PtSe$_2$Te$_2$Zr (P-3m1), Te$_{i}^{×}$, 24 atoms/cell | r2SCAN+rVV10 | largest displacement of a host atom 0.361 Å
Zr3Ir2RhAl3 (P31m), neutral C interstitial, 27-atom cell | r²SCAN | largest displacement of a host atom 0.238 Å
MnS$_6$Te$_2$ (C2/m), F$_{i}^{×}$, 27 atoms/cell | r2SCAN+rVV10 | largest displacement of a host atom 1.349 Å
C$_2$CsO$_2$ (C2/m), Cs$_{i}^{×}$, 40 atoms/cell | r²SCAN | largest displacement of a host atom 0.738 Å
S$_3$SeSnSr$_2$ (Ama2), H$_{i}^{×}$, 28 atoms/cell | HSE06 | largest displacement of a host atom 0.729 Å
AtLaNiO$_6$ (P312), La$_{i}^{×}$, 27 atoms/cell | r²SCAN | largest displacement of a host atom 0.469 Å
Au$_6$CaGe$_2$ (P4/mmm), Ca$_{i}^{×}$, 36 atoms/cell | r²SCAN | largest displacement of a host atom 1.659 Å
Al$_3$As$_5$In$_3$P (R3), Al$_{i}^{×}$, 24 atoms/cell | r²SCAN | largest displacement of a host atom 0.108 Å
Ga7PAs6 (R3m), neutral O interstitial, 42-atom cell | r²SCAN | largest displacement of a host atom 0.475 Å
Ce5Fe2B6 (R-3m), neutral N interstitial, 52-atom cell | r²SCAN | largest displacement of a host atom 0.225 Å
Mg$_2$N$_2$Sr (P4mm), N$_{i}^{×}$, 30 atoms/cell | r²SCAN | largest displacement of a host atom 0.753 Å
Ca$_3$MnNiO$_6$ (R-3c), O$_{i}^{×}$, 44 atoms/cell | r²SCAN (remark: not the ground state) | largest displacement of a host atom 1.045 Å